Simulation summary

In3Al3P2As4 (C222) by r2SCAN -> calculated widest band gap in the vicinity of the Fermi level 1.611 eV, calculated E_LUMO − E_HOMO 1.611 eV
HgZn2S2Se (P3m1) by HSE06 -> calculated widest band gap in the vicinity of the Fermi level 1.626 eV, calculated E_LUMO − E_HOMO 1.626 eV
BeZnTe2 (P3m1), neutral Te-on-Zn antisite, 36-atom cell by HSE06 -> calculated widest band gap in the vicinity of the Fermi level 1.229 eV, calculated E_LUMO − E_HOMO 1.229 eV
InSc3O6 (Cm), Zn_Sc center (site 1 of 3), doped with 11.1% zinc by r2SCAN -> calculated widest band gap in the vicinity of the Fermi level 3.900 eV, calculated E_LUMO − E_HOMO 0.071 eV